First-principles data

When amorphous Si–Al–O–N (26.4 at.% Si, 9.3 at.% Al, 59.1 at.% O and 5.1 at.% N) is calculated with r²SCAN+rVV10 (remark: a learned potential made the glass; this method failed its lab check; its conductivities tend to be low), the κAF at 100 K is 0.441 W/m-K, the κAF at 150 K is 0.629 W/m-K, the κAF at 200 K is 0.762 W/m-K, the κAF at 250 K is 0.859 W/m-K, the κAF at 400 K is 1.03 W/m-K and the κAF at 500 K is 1.09 W/m-K.